At the PBEsol level, Co substituting for Pt (next to 8 Ni and 4 Pt) in Pt3Ni5 (Cmmm) (1 in 12) shows an energy of substitution of -0.01 eV.
According to PBEsol, a Bi atom occupying a Zr lattice site (13-fold site) in Zr6ZnN (P-1) (1 of 18 replaced) has an energy of substitution of 0.16 eV.
According to PBEsol, a Ca atom occupying a Fe lattice site in awaruite (Ni3Fe) (1 of 8 replaced) has an energy of substitution of 1.45 eV.
At the r2SCAN+SOC level, a Hf atom occupying a Ti lattice site in TiMoSi (P31m) (1 of 9 replaced) shows an energy of substitution of -0.04 eV.
According to AM05, Be substituting for Ge in Ge (P-3m1) (1 in 36) (remark: doubtful: it includes the strain energy of another functional's geometry) has an energy of substitution of 0.87 eV.
According to HSE06, an Al atom occupying a Sn lattice site (site 2 of 2) in SrCa3Sn4O12 (Pm) (1 of 8 replaced) (remark: doubtful: it includes the strain energy of another functional's geometry) has an energy of substitution of -0.83 eV.
At the r2SCAN level, a Te atom occupying a Se lattice site (site 1 of 3) in MgZr4Se8 (C2/m) (1 of 16 replaced) shows an energy of substitution of 0.90 eV.
According to r2SCAN, a Pb substitutional in hcp Al (1 of 48 replaced) (remark: doubtful) has an energy of substitution of 1.85 eV.
According to PBEsol, a Zn atom occupying an In lattice site (site 3 of 3) in In3GaAs4 (P-4m2) (1 of 12 replaced) has an energy of substitution of 0.52 eV.
According to LDA, a Zn atom occupying an Al lattice site in GaAl2BP4 (Amm2) (1 of 8 replaced) (remark: doubtful: it includes the strain energy of another functional's geometry) has an energy of substitution of 1.20 eV.
At the PET-OMAD-S (machine-learned potential) level, a Sb atom occupying a Ge lattice site (site 2 of 2) in La8PtGe5 (I-4) (1 of 10 replaced) shows an energy of substitution of -0.74 eV.
At the PBEsol level, Au substituting for Ni in hcp Ni (P63/mmc) (1 in 36) shows an energy of substitution of 0.68 eV.
At the BEEF-vdW level, an Au atom occupying a Co lattice site in HfCoSi (Pnma) (1 of 8 replaced) shows an energy of substitution of 1.15 eV.
According to MACE-MPA-0 (machine-learned potential), an As atom occupying a Fe lattice site in Heusler Co2FeSi (1 of 8 replaced) has an energy of substitution of 1.04 eV.
According to PET-OMat-S (machine-learned potential), an Al atom occupying a Zn lattice site in CaAu2Zn2Ga2 (R-3m) (1 of 8 replaced) has an energy of substitution of -0.23 eV.
According to PET-OMAD-S (machine-learned potential), a Lu atom occupying a Sc lattice site in Sc3Ir2Ga3 (P31m) (1 of 9 replaced) has an energy of substitution of 0.16 eV.
At the r2SCAN level, a P atom occupying a Te lattice site (site 3 of 3) in Zr5Te6 (P-3m1) (1 of 18 replaced) shows an energy of substitution of -0.12 eV.
At the vdW-DF2 level, a Na atom occupying a Cu lattice site in chalcopyrite CuBSe2 (1 of 8 replaced) (remark: doubtful: it includes the strain energy of another functional's geometry) shows an energy of substitution of -1.19 eV.
At the PBEsol level, I substituting for Te (next to 2 Pb and 4 Sn) in PbSnSTe (P1) (1 in 8) shows an energy of substitution of -0.02 eV.
According to PBEsol, Si substituting for P (site 4 of 4) in B3P2Sb (P3m1) (1 in 16) (remark: doubtful) has an energy of substitution of 0.66 eV.
According to AM05, a Cd atom occupying an Ag lattice site in AuAgF6 (P312) (1 of 6 replaced) (remark: doubtful: it includes the strain energy of another functional's geometry) has an energy of substitution of -2.57 eV.
At the rMS-RPBEl level, a Hg atom occupying an In lattice site in HfIn2 (P4/mmm) (1 of 16 replaced) (remark: doubtful: it includes the strain energy of another functional's geometry) shows an energy of substitution of 0.16 eV.
At the optB88-vdW level, a Zr atom occupying a La lattice site in LaIrAl6 (P4/mmm) (1 of 4 replaced) (remark: doubtful: it includes the strain energy of another functional's geometry) shows an energy of substitution of 1.74 eV.
At the PBEsol level, a Cd atom occupying an Au lattice site in Y2Rh3Au (R-3m) (1 of 4 replaced) shows an energy of substitution of 0.77 eV.